| Compound | System | Theory | Remark | Lowest-energy charge state over the entire InP bandgap [e] |
|---|---|---|---|---|
| an In dangling bond (backed by two P and one O) with Ge in place of the In near the interface of Al2O3 on In-terminated InP(001) | 0.4 Å into the InP from interface 1, the upper cation-terminated (001) face of InP against Al2O3 | HSE06 | one site in one model; shallow levels aren't counted | 0.00 |